First-principles data

1. amorphous In$_2$O$_3$, O atom (neighbours In at 2.06 Å (which has 5 O), In at 2.12 Å (6 O), In at 2.15 Å (6 O); 3.86 Å from the defect) at an O vacancy (charge +2; the missing O was bonded to 4 In; nearest metals In at 2.1 Å, In at 2.1 Å, In at 2.6 Å, In at 3.0 Å and In at 3.5 Å), 1 eV broadening, energies calibrated against the measured ZnO peak: r2SCAN with a full core hole (remark: such values missed their lab check; a learned potential made the glass) onset of the O K-edge absorption (where the cross-section reaches 0.25 Mb) 531.15 eV, centroid of the O K-edge absorption (over 528 to 548 eV) 538.34 eV, peak energy of the O K-edge absorption (1st of 3 peaks) 533.1 eV, peak energy of the O K-edge absorption (2nd of 3 peaks) 535.5 eV, peak energy of the O K-edge absorption (3rd of 3 peaks) 538.4 eV
2. a-In-Zn-O (cation ratio In:Zn = 2:1), mean spectrum of 64 random O atoms, undefected, smeared by 1 eV, with the energy correction that puts the ZnO peak at its measured position: r2SCAN with half a core hole (remark: such values missed their lab check; a learned potential made the glass) onset of the O K-edge absorption (where the cross-section reaches 0.25 Mb) 531.34 eV, centroid of the O K-edge absorption (over 528 to 548 eV) 538.45 eV, peak energy of the O K-edge absorption (1st of 2 peaks) 533.5 eV, peak energy of the O K-edge absorption (2nd of 2 peaks) 537.2 eV
3. amorphous Ga-Zn oxide (Ga:Zn = 2:1), O atom (neighbours Ga at 1.84 Å (which has 4 O), Ga at 1.86 Å (4 O), Zn at 1.91 Å (4 O)), defect-free, quenched sample 1, 1 eV broadening, energy scale calibrated to ZnO's measured peak: LAK with a full core hole on r2SCAN geometries (remark: such values missed their lab check; a learned potential made the glass) onset of the O K-edge absorption (where the cross-section reaches 0.25 Mb) 532.91 eV, centroid of the O K-edge absorption (over 528 to 548 eV) 538.54 eV, peak energy of the O K-edge absorption (the only peak) 536.1 eV
4. a-Ga-Zn-O (cation ratio Ga:Zn = 1:1), mean spectrum of 8 random O atoms, quenched, defect-free, sample ID 4, 1 eV broadening applied, energy calibrant: measured ZnO peak: LAK with a full core hole on r2SCAN geometries (remark: such values missed their lab check; a learned potential made the glass) onset of the O K-edge absorption (where the cross-section reaches 0.25 Mb) 532.34 eV, centroid of the O K-edge absorption (over 528 to 548 eV) 538.75 eV, peak energy of the O K-edge absorption (the only peak) 534.9 eV